- an isolated pair of neutral B and Cr atoms, lowest electronic state found, spin-unrestricted: scalar-relativistic r2SCAN net number of unpaired electrons at 1.4 Å 3, net number of unpaired electrons at 1.6 Å 5
- isolated system of one neutral argon atom and one neutral arsenic atom, lowest electronic state found, spin-unrestricted: scalar-relativistic LDA (remark: unlike r2SCAN's) net number of unpaired electrons at 0.8 Å 1
- isolated system of one neutral silicon atom and one neutral chlorine atom, lowest electronic state found, spin-unrestricted: scalar-relativistic CCSD(T) (remark: unlike r2SCAN's) net number of unpaired electrons at 0.5 Å 1
- isolated system of one neutral iron atom and one neutral tin atom, lowest electronic state found, spin-unrestricted: scalar-relativistic LDA (remark: unlike r2SCAN's) net number of unpaired electrons at 0.3 Å 2, net number of unpaired electrons at 0.5 Å 0.00, net number of unpaired electrons at 0.7 Å 0.00, net number of unpaired electrons at 1 Å 2, net number of unpaired electrons at 1.4 Å 0.00
- an isolated pair of neutral Nb and Tl atoms, lowest electronic state found, spin-unrestricted: scalar-relativistic r2SCAN net number of unpaired electrons at 1.1 Å 2, net number of unpaired electrons at 1.3 Å 4, net number of unpaired electrons at 1.4 Å 4, net number of unpaired electrons at 1.5 Å 4, net number of unpaired electrons at 1.6 Å 4, net number of unpaired electrons at 1.8 Å 4
- isolated neutral Li–Li diatomic system, lowest electronic state found, spin-unrestricted: scalar-relativistic MP2 (remark: less sure, as one determinant describes the pair poorly; unlike r2SCAN's) net number of unpaired electrons at 1.3 Å 0.00
- an isolated pair of neutral Be and Cd atoms, lowest electronic state found, spin-unrestricted: scalar-relativistic r2SCAN net number of unpaired electrons at 1.5 Å 2, net number of unpaired electrons at 1.6 Å 2, net number of unpaired electrons at 1.8 Å 2, net number of unpaired electrons at 2.2 Å 0.00, net number of unpaired electrons at 2.4 Å 0.00, net number of unpaired electrons at 2.6 Å 0.00
- isolated system of one neutral argon atom and one neutral titanium atom, lowest electronic state found, spin-unrestricted: scalar-relativistic Hartree-Fock (remark: unlike r2SCAN's) net number of unpaired electrons at 2.2 Å 2, net number of unpaired electrons at 2.4 Å 2, net number of unpaired electrons at 2.6 Å 2, net number of unpaired electrons at 2.8 Å 2, net number of unpaired electrons at 3 Å 2
- an isolated pair of neutral F and Ru atoms, lowest electronic state found, spin-unrestricted: scalar-relativistic r2SCAN net number of unpaired electrons at 1.1 Å 1, net number of unpaired electrons at 1.2 Å 3, net number of unpaired electrons at 1.3 Å 3, net number of unpaired electrons at 1.4 Å 3, net number of unpaired electrons at 1.5 Å 3, net number of unpaired electrons at 1.6 Å 3
- isolated system of one neutral arsenic atom and one neutral technetium atom, lowest electronic state found, spin-unrestricted: scalar-relativistic MP2 (remark: unlike r2SCAN's) net number of unpaired electrons at 0.5 Å 0.00, net number of unpaired electrons at 1.3 Å 0.00, net number of unpaired electrons at 1.4 Å 0.00, net number of unpaired electrons at 1.5 Å 0.00, net number of unpaired electrons at 1.8 Å 0.00, net number of unpaired electrons at 2 Å 0.00
- isolated system of one neutral calcium atom and one neutral lead atom, lowest electronic state found, spin-unrestricted: scalar-relativistic ωB97M-V (remark: unlike r2SCAN's) net number of unpaired electrons at 1 Å 0.00, net number of unpaired electrons at 2 Å 0.00
- isolated system of one neutral phosphorus atom and one neutral selenium atom, lowest electronic state found, spin-unrestricted: scalar-relativistic r2SCAN net number of unpaired electrons at 1.1 Å 1, net number of unpaired electrons at 1.2 Å 1, net number of unpaired electrons at 1.3 Å 1, net number of unpaired electrons at 1.4 Å 1, net number of unpaired electrons at 1.5 Å 1, net number of unpaired electrons at 1.6 Å 1
- an isolated pair of neutral Mg and Se atoms, lowest electronic state found, spin-unrestricted: scalar-relativistic ωB97M-V (remark: unlike r2SCAN's) net number of unpaired electrons at 0.3 Å 0.00
- an isolated pair of neutral Cr and Pd atoms, lowest electronic state found, spin-unrestricted: scalar-relativistic Hartree-Fock (remark: unlike r2SCAN's) net number of unpaired electrons at 0.6 Å 4, net number of unpaired electrons at 1.1 Å 4
- an isolated pair of neutral Mg and Ar atoms, lowest electronic state found, spin-unrestricted: scalar-relativistic CCSD(T) (remark: unlike r2SCAN's) net number of unpaired electrons at 0.4 Å 2, net number of unpaired electrons at 0.6 Å 0.00
- isolated system of one neutral phosphorus atom and one neutral antimony atom, lowest electronic state found, spin-unrestricted: scalar-relativistic r2SCAN net number of unpaired electrons at 0.7 Å 0.00, net number of unpaired electrons at 0.8 Å 0.00, net number of unpaired electrons at 0.9 Å 0.00, net number of unpaired electrons at 1 Å 0.00, net number of unpaired electrons at 1.1 Å 0.00, net number of unpaired electrons at 1.2 Å 0.00
- isolated system of one neutral silver atom and one neutral mercury atom, lowest electronic state found, spin-unrestricted: scalar-relativistic Hartree-Fock (remark: unlike r2SCAN's) net number of unpaired electrons at 0.5 Å 3, net number of unpaired electrons at 1.3 Å 3
- an isolated pair of neutral Ge and Sr atoms, lowest electronic state found, spin-unrestricted: scalar-relativistic r2SCAN net number of unpaired electrons at 0.7 Å 4, net number of unpaired electrons at 0.8 Å 0.00, net number of unpaired electrons at 0.9 Å 0.00, net number of unpaired electrons at 1 Å 0.00, net number of unpaired electrons at 1.1 Å 0.00, net number of unpaired electrons at 1.2 Å 0.00
- isolated system of one neutral sulfur atom and one neutral hafnium atom, lowest electronic state found, spin-unrestricted: scalar-relativistic Hartree-Fock (remark: unlike r2SCAN's) net number of unpaired electrons at 0.25 Å 2, net number of unpaired electrons at 1 Å 4, net number of unpaired electrons at 1.1 Å 4, net number of unpaired electrons at 1.3 Å 4
- isolated neutral Rb–Rb diatomic system, lowest electronic state found, spin-unrestricted: scalar-relativistic LDA (remark: unlike r2SCAN's) net number of unpaired electrons at 1 Å 0.00, net number of unpaired electrons at 1.2 Å 2, net number of unpaired electrons at 1.3 Å 2
- an isolated pair of neutral Co and Ag atoms, lowest electronic state found, spin-unrestricted: scalar-relativistic r2SCAN net number of unpaired electrons at 0.8 Å 0.00, net number of unpaired electrons at 0.9 Å 0.00, net number of unpaired electrons at 1.2 Å 2, net number of unpaired electrons at 1.3 Å 2, net number of unpaired electrons at 1.4 Å 2, net number of unpaired electrons at 1.5 Å 2
- isolated system of one neutral sulfur atom and one neutral titanium atom, lowest electronic state found, spin-unrestricted: scalar-relativistic r2SCAN (remark: spin-contaminated, so the true ground state's may differ) net number of unpaired electrons at 0.5 Å 0.00, net number of unpaired electrons at 0.7 Å 0.00
- isolated system of one neutral nitrogen atom and one neutral rhodium atom, lowest electronic state found, spin-unrestricted: scalar-relativistic r2SCAN net number of unpaired electrons at 0.15 Å 2, net number of unpaired electrons at 0.2 Å 2, net number of unpaired electrons at 0.25 Å 2, net number of unpaired electrons at 0.3 Å 2, net number of unpaired electrons at 0.35 Å 2, net number of unpaired electrons at 0.4 Å 2
- isolated system of one neutral sodium atom and one neutral bismuth atom, lowest electronic state found, spin-unrestricted: scalar-relativistic r2SCAN (remark: spin-contaminated, so the true ground state's may differ) net number of unpaired electrons at 0.25 Å 0.00, net number of unpaired electrons at 0.8 Å 0.00
- isolated system of one neutral bromine atom and one neutral strontium atom, lowest electronic state found, spin-unrestricted: scalar-relativistic r2SCAN net number of unpaired electrons at 2.2 Å 1, net number of unpaired electrons at 2.4 Å 1
- an isolated pair of neutral Mn and Ga atoms, lowest electronic state found, spin-unrestricted: scalar-relativistic MP2 (remark: less sure, as one determinant describes the pair poorly; unlike r2SCAN's) net number of unpaired electrons at 1.2 Å 0.00
- an isolated pair of neutral Rb and Ba atoms, lowest electronic state found, spin-unrestricted: scalar-relativistic r2SCAN (remark: spin-contaminated, so the true ground state's may differ) net number of unpaired electrons at 3.25 Å 1, net number of unpaired electrons at 3.5 Å 1, net number of unpaired electrons at 3.75 Å 1
- isolated system of one neutral chlorine atom and one neutral zinc atom, lowest electronic state found, spin-unrestricted: scalar-relativistic ωB97M-V (remark: unlike r2SCAN's) net number of unpaired electrons at 0.45 Å 1
- isolated system of one neutral zinc atom and one neutral iridium atom, lowest electronic state found, spin-unrestricted: scalar-relativistic LDA (remark: unlike r2SCAN's) net number of unpaired electrons at 2 Å 1
- isolated system of one neutral potassium atom and one neutral tantalum atom, lowest electronic state found, spin-unrestricted: scalar-relativistic Hartree-Fock (remark: unlike r2SCAN's) net number of unpaired electrons at 1 Å 4, net number of unpaired electrons at 1.1 Å 4, net number of unpaired electrons at 2 Å 6, net number of unpaired electrons at 2.2 Å 6
- an isolated pair of neutral Fe and Tl atoms, lowest electronic state found, spin-unrestricted: scalar-relativistic ωB97M-V (remark: unlike r2SCAN's) net number of unpaired electrons at 1 Å 1, net number of unpaired electrons at 1.6 Å 1
- isolated system of one neutral phosphorus atom and one neutral copper atom, lowest electronic state found, spin-unrestricted: scalar-relativistic MP2 (remark: unlike r2SCAN's) net number of unpaired electrons at 0.8 Å 0.00